| crystal | symmetry | theory | result |
|---|---|---|---|
| Rb₄CrSe₄ | P4₂/nmc | r2SCAN+rVV10 | volume 35.3 Å³/atom |
| Mg₂Pd₄Al₃ | C2/m | r2SCAN | electrons per atom (filled shells, Pd 4d) 9.5; band centre from the Fermi level (filled shells, Pd 4d) -3.82 eV; electrons per atom (filled shells, Al 3p) 2.5; band centre from the Fermi level (filled shells, Al 3p) -3.55 eV |
| MgPtF₆ | R3̄ | r2SCAN | electrons per atom (filled shells, Pt 5d) 7.3; band centre from the valence band top (filled shells, Pt 5d) -3.17 eV; electrons per atom (filled shells, F 2p) 5.6; band centre from the valence band top (filled shells, F 2p) -3.54 eV |
| Na₂BaBr₄ | Cmcm | r2SCAN+rVV10 | hole mass (along c) 1.6 m_e; hole mass (along b) 2.7 m_e; hole mass (along a) 4.2 m_e |